Calculated properties

rhombohedral Co3 Ge3 Rh1 Sn3 Te6 [R-3] (temperature: 300, bands: hse06, carriers: electrons, doping: 19) was studied in r2SCAN's bands fitted to HSE06's (with spin-orbit coupling), where its band gap used in the calculation (HSE06 with spin-orbit coupling) equals 0.92 eV.

monoclinic Cr1 Li1 Ni1 O8 P2 [Pc] was studied in r2SCAN+U (remark: the magnetic order is undecided), where its net spin moment equals 0.1 μ_B/atom.